DFT results

crystal & space group & system & method & remark & result & experiment \\
\hline
Sb$_{5}$Se & #44 & - & r²SCAN+rVV10 & - & volume 29.0 A^3/atom & - \\
Y2Ga & Pnma & (013) surface & r²SCAN+rVV10 & - & E$_{surf}$ 1.25 J/m² & - \\
Ho$_{5}$Pt$_{2}$Bi & #140 & - & r²SCAN+rVV10 & - & density 11.80 g/cc; energy relative to the most stable decomposition products 7 meV per atom; electronic density of states at the Fermi level N(E$_{F}$) 0.72 per eV per atom & - \\
SrMnGe$_{2}$O$_{6}$ & #15 & - & r²SCAN+U, with HSE06's ε∞ & - & static relative permittivity 9.8 & - \\
TiSnO$_{4}$ & #109 & - & r²SCAN+rVV10 & - & shear modulus G 102 GPa; elastic modulus 267 GPa & - \\
Sr2FeUO6 & P21/c & - & r²SCAN+U & - & largest atom-resolved magnetic moment 4.02 Bohr magnetons; J$_{s}$ 0.51 T; E(lowest non-FM order) − E(FM) 16 meV per magnetic atom & - \\
Pd4P & Pm & - & r²SCAN & - & density 10.23 g/cc; energy relative to the most stable decomposition products 18 meV per atom; crystal binding energy relative to isolated atoms 4.37 eV/atom; electronic density of states at the Fermi level N(E$_{F}$) 0.35 per eV per atom & Pd4P (amorphous): density = 10.22 g/cm³ \\
Ba3AlAs3 & Cmce & - & HSE & - & calculated smallest valence-to-conduction band separation at the same k-point 1.31 eV & - \\
Pr$_{3}$GaTe$_{2}$ & #70 & (103) surface & r²SCAN+rVV10 & - & E$_{surf}$ 0.72 J/m² & - \\
TiGeO$_{4}$ & #65 & temperature: 300 & HSE & - & highest principal lattice thermal conductivity at 300 K from the Peierls–Boltzmann equation with the HSE06 hybrid functional 26.81 W/(m·K); directionally averaged lattice thermal conductivity κ$_{L}$ of the isotopically pure crystal at 300 K from the HSE06 phonon BTE 19.34 W/(m·K); Γ$_{4ph}$/Γ$_{total}$ of heat-carrying modes (300 K, BTE, HSE06) 6.9 %; mean free path above which phonons carry half of the heat at 300 K (Boltzmann transport, HSE06) 25.2 nm; κ$_{L}$ along a at 300 K (HSE06, BTE) 14.19 W/(m·K); phononic thermal conductivity κ$_{ph}$ parallel to the crystallographic b axis at 300 K from the BTE at the HSE06 level 16.13 W/(m·K) & - \\
zinc-blende GeC & F-43m & (210) surface & r²SCAN & - & VBM depth below vacuum 5.00 eV & - \\
Fe$_{5}$Co$_{6}$Al & #71 & - & r²SCAN+DMFT at 600 K with a fixed double counting & - & relative change in ρ at one-tenth of the assumed scattering rate 5 %; thermoelectric power factor S²σ of the paramagnetic phase at 600 K from DMFT 0.5 μW/(cm K²); paramagnetic-state electron thermal conductivity at 600 K from dynamical mean-field theory 12.6 W/(m·K) & - \\
SmCu2Si2 & I4/mmm & - & r²SCAN & - & λ$_{ep}$⟨(ħω)²⟩ 164 meV²; logarithmic average phonon frequency ω$_{log}$ in r2SCAN, including any spin-orbit correction 20.2 meV & - \\
Nb3Mo3Ge2 & R32 & - & r²SCAN & - & E$_{f}$ -0.33 eV/atom & - \\
disodium chromate (Na$_{2}$CrO$_{4}$) & #63 & (010) surface, no spin & r²SCAN & may be polar & E$_{surf}$ 1.22 J/m² & - \\
AgMgGaSe$_{3}$ & #21 & - & r²SCAN+rVV10 & - & bulk modulus B 57 GPa & - \\
NiGeF6 & R-3 & - & r²SCAN & - & Λ at κ$_{cum}$/κ$_{L}$ = 0.5 (r2SCAN phonon BTE, 300 K) 30.0 nm; four-phonon scattering rate of heat-carrying phonons normalized to their total rate at 300 K (Boltzmann equation, r2SCAN functional) 9.6 % & - \\
Sr$_{2}$BiRhO$_{6}$ & #12 & - & HSE & - & calculated smallest valence-to-conduction band separation at the same k-point 1.16 eV & - \\
Cu$_{2}$CdGeTeSe$_{3}$ & #8 & - & r²SCAN & - & E$_{f}$ -0.36 eV/atom & - \\
CaHg$_{3}$ & #194 & - & r²SCAN & - & net magnetic moment μ 0.00 μ_B/atom & - \\
Cs$_{2}$TeS$_{2}$ & #36 & - & r²SCAN & - & optical dielectric constant calculated with r2SCAN 4.72 & - \\
TiNb$_{2}$C$_{3}$ & #12 & - & r²SCAN+rVV10 & - & volume 10.8 A^3/atom & - \\
Ti3Bi & P63/mmc & no spin & r²SCAN & - & density 7.91 g/cc; crystal binding energy relative to isolated atoms 4.20 eV/atom; electronic density of states at the Fermi level N(E$_{F}$) 1.627 per eV per atom & - \\
K2Cu2ThS4 & C2/m & - & BSE on r²SCAN & - & S K-edge linear dichroism 0.20 Mb; E$_{CBM}$ − E$_{peak}$ for the first S K-edge XANES peak (BSE) -0.3 eV & - \\